Computed values

| Crystal | System | Method | Remark | EB(Y 3d5/2) (adsorbate-free surface E_vac = 0, calibrated to one experimental line) [eV] |
|---|---|---|---|---|
| hydroxylated bixbyite Y2O3(111) substrate with 3.1 × 10¹⁴ bridging OH groups/cm² | surface Y atom (bonded to 5 O, and to O of the adsorbate; 1.5 Å below the adsorbate-free surface's top heavy atom) beside reacted acetylacetone (enol) (split into C5H7O2 (on Y) and H (on O)), adsorbate coverage of 0.52 per nm² | r2SCAN ΔSCF on r2SCAN+rVV10 geometries | its lab check passed, but had no case like this; its calibration, in a metal, may not carry over; other products may be lower; less sure for a transition metal in a compound | 160.33 |